DFT results

rhombohedral ordered Ge0.5Si2.5N4 in R-3m
functional: PBE0@PBE
calculated energy band gap: 4.33 eV

rhombohedral Zn2SnGeO6 in R3, +1.6% biaxial strain parallel to (10-10)
functional: HSE06@PBE
calculated energy band gap: 2.99 eV

CuPt-ordered InAlP2 in R3m, -3.6% biaxial strain in the (0001) plane
functional: GLLB-SC
calculated energy band gap: 1.71 eV
measured: Al0.5In0.5P (alloy, F-43m): smallest direct gap 2.61 eV (film, 6e+17 carriers per cm³, p-type cladding layer in laser structure, photoreflectance)

tetragonal K2MnF4 in I4/mmm
functional: rev-vdW-DF2+U
calculated energy band gap: 3.57 eV

AlN, strained +3.38% in shear between [1-100] and [0001]
functional: PBEsol
calculated energy band gap: 4.06 eV
measured: unstrained AlN (P63mc): band gap 6.02 eV

orthorhombic AuCuO in Cmme, external pressure of 6 GPa
functional: r²SCAN
calculated energy band gap: 0.31 eV

rhombohedral BiFeO3, external pressure of 5 GPa
functional: mBJ
calculated energy band gap: 2.31 eV

PtHf4C4Sn in P3m1, on the lattice of PtTa4C4Sn
functional: HSE06
calculated energy band gap: 0.00 eV